{"formula": "Ag3SbS2TeSe", "sg": "P1, No. 1", "xc": "PBEsol+D3(BJ)", "remark": "doubtful: it includes the strain energy of another functional's geometry", "energy of mixing ΔE_mix (reference states: Ag3SbS2Se2 and Ag3SbS2Te2, both in space group C2) [meV atom⁻¹]": 1.289}
{"formula": "Ca3BSbO3", "sg": "P63/mmc, No. 194", "xc": "GGA-PBEsol", "atomic volume [A^3/atom]": 17.9}
{"formula": "ordered Mg0.4Cd0.2Zn0.4S", "sg": "R3m, No. 160", "xc": "PBEsol0", "atomic volume [A^3/atom]": 21.5}
{"formula": "gittinsite (CaZrSi2O7)", "observed": "refractive index = 1.736 (gittinsite, at 589 nm)", "xc": "GGA-PBEsol", "lowest zone-centre optic mode frequency (negative when imaginary) [cm-1]": 82.76, "mean electronic dielectric constant ε_∞": 3.411, "orientationally averaged refractive index in the long-wavelength limit": 1.847}